r2SCAN+rVV10 run on Ru2SiO7 in C2221 finished: heat of formation = -1.6 eV/atom
r2SCAN meta-GGA run on Mo7C2 in Cmc21 finished: heat of formation = 0.0 eV/atom
r2SCAN+U run on Cu4FeTiO6 in P1 finished: atomic volume = 11 Å³/atom
r2SCAN meta-GGA run on Tl3LuMg2Cd4Zn6Sc2S18 in P-3m1, spin-unpolarized finished: atomic volume = 22 Å³/atom
r2SCAN meta-GGA run on Sc2Ir5GaB2 in P4/mbm finished: atomic volume = 13 Å³/atom
r2SCAN meta-GGA run on MgSc2WO4N2 in P1 finished: atomic volume = 11 Å³/atom
r2SCAN+rVV10 run on Mn2Sc2S5 in P21 finished: atomic volume = 19 Å³/atom
r2SCAN meta-GGA run on Mn24Pd5 in C2, (001) surface plane finished: surface energy γ = 1.5 J/m^2
r2SCAN+U run on NiSc3O6 in R-3 (remark: the magnetic order is undecided) finished: maximum local magnetic moment = 1.70 Bohr magnetons, J_s = 0.10 T, energy of the lowest non-ferromagnetic order relative to the ferromagnetic state = 0.0 meV per magnetic atom
r2SCAN meta-GGA run on ScGa3N4 in Pmn2_1 finished: heat of formation = -1.0 eV/atom
r2SCAN+rVV10 run on stannite Cu2CdSnS4 in I-42m finished: net spin moment = 0.0 Bohr magnetons per atom
r2SCAN meta-GGA run on HfZn3 in I4/mmm finished: atomic volume = 16 Å³/atom
r2SCAN+rVV10 run on ScIn3Se6 in R3m, no spin finished: atomic volume = 27 Å³/atom
derived from HSE06 under pressure (with r2SCAN's cells and pressures) run on Rh2S3 in R-3c finished: reduction in E_g,dir − E_g (HSE06) for a 1% increase in volume = 1 meV
r2SCAN meta-GGA run on Zr2Ti6CrMn6Fe9 in R-3m, (01-12) surface plane finished: surface energy γ = 2.3 J/m^2
r2SCAN meta-GGA run on BaFeN2 in Cmce finished: density ρ = 5.81 g cm⁻³, signed distance to the hull of all other phases (positive above) = -18 meV per atom, cohesive energy of the solid = 4.65 eV/atom
r2SCAN meta-GGA run on La2Ni2In in Pbam finished: net spin moment = 0.0 Bohr magnetons per atom
r2SCAN+rVV10 run on CuPtSe2 in P42/mmc finished: heat of formation = -0.2 eV/atom
r2SCAN+rVV10 run on antifluorite Ca2Si finished: density ρ = 1.98 g cm⁻³, signed distance to the hull of all other phases (positive above) = 10 meV per atom, cohesive energy of the solid = 3.63 eV/atom [experimental value: Ca2Si (PbCl2 type, Pnma): density 2.17 g/cm³]
r2SCAN+rVV10 run on C3N4 in P6_3/mmc, spin-unpolarized finished: atomic volume = 10 Å³/atom
r2SCAN meta-GGA run on WFe6Si in P4/mmm finished: atomic volume = 12 Å³/atom
r2SCAN meta-GGA run on Ni2Pd5Sn in P4/mmm finished: heat of formation = -0.2 eV/atom
GGA-PBEsol run on wolframite-type InVO4 in P2/c, (11-1) surface plane finished: surface energy γ = 0.7 J/m^2
r2SCAN+U run on GaTi3O6 in P-1 (remark: the magnetic order is undecided) finished: net spin moment = 0.1 Bohr magnetons per atom